crystal, system, functional, remark, quadrupole coupling C_Q of ¹⁷O [MHz], field-gradient asymmetry η
amorphous InGaZnO4, "O atom (of a hydroxyl; neighbours Ga at 2.01 Å (which has 5 O), Zn at 2.01 Å (4 O), Zn at 2.10 Å (5 O); H at 0.971 Å; 0.97 Å from the defect) at interstitial H (charge +1; as a hydroxyl; nearest metals Ga at 2.4 Å, Zn at 2.4 Å, Zn at 2.5 Å, Zn at 2.8 Å and Ga at 2.9 Å)", r2SCAN, such values missed their lab check; a learned potential made the glass, -6.19, 0.62